First-principles data

Q: What does r2SCAN with HSE06 band edges give for a sulfur vacancy defect in antifluorite sodium sulfide (remark: further charges may be stable)?
A: The (+1/+2) charge transition level above the VBM is 1.47 eV, the (+1/+2) charge transition level below the CBM is 2.06 eV, the (0/+1) charge transition level above the VBM is 2.58 eV and the donor ionization energy (0/+1) is 0.95 eV.

Task: estimate the r2SCAN+rVV10 with HSE06 band edges result for fluorine replacing sulfur in Cu2MgSiTe3S [Cm, monoclinic].
Answer: (-1/+1) charge transition level above the VBM 0.79 eV and (-1/+1) charge transition level below the CBM 0.93 eV